{"formula": "K2NaInSb2", "sg": "Cmce", "xc": "r²SCAN+rVV10", "net magnetization [μ_B/atom]": 0.00}
{"formula": "Mn6Co5Ge", "sg": "Cmmm", "xc": "r2SCAN", "ΔEf [eV atom⁻¹]": -0.19}
{"formula": "Hf2S", "sg": "P6_3/mmc", "xc": "r2SCAN", "hyperbolic window width ΔE [eV]": 0.00, "C*ab": 3, "lightness index L*": 76, "CIELAB a*": 1, "CIE b*": 3, "minimum plasma energy over polarizations [eV]": 2.98}
{"formula": "antiperovskite Ca3BiN", "sg": "Pm-3m", "case": "gap: own, wavelength: 589, thickness: 500", "xc": "r²SCAN with independent particles and r²SCANh's gap", "difference in optical absorption threshold between polarizations [eV]": 0.00, "α at λ = 589 nm [per μm]": 7.48, "maximum theoretical power conversion efficiency (PCE) of a solar absorber layer 500 nm thick [%]": 32.3, "ε∞ (IPA)": 8.70}
{"formula": "Ag2CdSnSe2S2", "sg": "C2", "xc": "r²SCAN, harmonic", "r2SCAN frequency of the lowest optical mode at Γ (negative values denote imaginary frequencies) [cm⁻¹]": 30, "r2SCAN frequency of the highest-lying Γ phonon before the LO-TO correction [cm⁻¹]": 325, "lowest cell-doubling phonon frequency (r2SCAN, negative if imaginary) [cm⁻¹]": 20, "max. imag. phonon freq. (r2SCAN, listed as negative, 0 if none) [cm⁻¹]": 0, "highest lattice vibrational frequency from the r2SCAN meta-GGA [cm⁻¹]": 342, "phonon DOS centroid (r2SCAN) [cm⁻¹]": 142}
{"formula": "SrTi2As2O", "sg": "P4/mmm", "case": "(001) surface", "xc": "r2SCAN", "surface energy σ [J m-2]": 0.57}
{"formula": "scheelite-type BaWO4", "sg": "I41/a", "experimental value": "static permittivity 8.1 (scheelite, ceramic, microwave frequency)", "xc": "B3LYP", "static relative permittivity": 9.0}
{"formula": "PaPt3", "sg": "P6_3/mmc", "case": "(10-13) surface", "xc": "r2SCAN", "WF [eV]": 4.53}
{"formula": "Bi4O7", "sg": "P-1", "xc": "r2SCAN", "ΔEf [eV atom⁻¹]": -1.20}
{"formula": "RbH3P2O6", "sg": "P-1", "xc": "r²SCAN+rVV10", "V/N [Å3/atom]": 12.8}
{"formula": "ZnAlAsS", "sg": "R3m", "case": "(11-20) surface", "xc": "r²SCAN+rVV10", "surface energy σ [J m-2]": 0.79}
{"formula": "Ba4BiAsO", "sg": "I4mm", "xc": "r²SCAN+rVV10", "V/N [Å3/atom]": 35.1}
{"formula": "Cu3V4O12", "sg": "Im-3", "xc": "r2SCAN", "ΔEf [eV atom⁻¹]": -1.96}
{"formula": "ZnInGaO4", "sg": "R3m", "xc": "perturbation theory (r²SCAN)", "high-frequency dielectric constant ε∞ used in the AMSET calculation": 4.1}
{"formula": "CaH4P2O8", "sg": "P-1", "xc": "r²SCAN+rVV10", "K0 [GPa]": 54}
{"formula": "Ta3AlB8", "sg": "P6/mmm", "xc": "r2SCAN", "K0 [GPa]": 265}